Computed values

bare (10-10) face of beta-Si3N4, surface Si atom (bonded to 3 N, and to Cl of the adsorbate; 0.4 Å above the adsorbate-free surface's top heavy atom; Si-N 1.70 to 1.73 Å, Si-adsorbate Cl 2.04 Å) beside reacted SiCl4 (split into Cl2Si (on N) and 2 × Cl (on Si)), at a coverage of 0.76/nm² | HSE06 ΔSCF on r2SCAN+rVV10 geometries (remark: its lab check passed, but had no case like this; other products may be lower) | core-level Si 2p3/2 binding energy (from the vacuum level of the adsorbate-free surface, calibrated to one measured line) 108.00 eV | core-level Si 2p3/2 binding-energy shift (relative to the substrate's own line) 0.56 eV
Si(100)-(2×1) with every dimer capped by one OH and one H, the OH groups aligned on one side of the row, surface Si atom (bonded to O and 2 Si, and to Cl of the adsorbate; 1.5 Å below the adsorbate-free surface's top heavy atom) beside reacted PCl3 (split into Cl2P (on Si) and Cl (on Si)), at a coverage of 0.85/nm² | r2SCAN ΔSCF on r2SCAN+rVV10 geometries (remark: its lab check passed, but had no case like this; the surface is metastable, as it has a lower form; other products may be lower) | core-level Si 2p3/2 binding energy (from the vacuum level of the adsorbate-free surface, calibrated to one measured line) 105.43 eV | core-level Si 2p3/2 binding-energy shift (relative to the substrate's own line) 1.86 eV | initial-state part of the Si 2p3/2 shift (relative to the substrate's own line) 1.25 eV | final-state (screening) part of the Si 2p3/2 shift (relative to the substrate's own line) 0.61 eV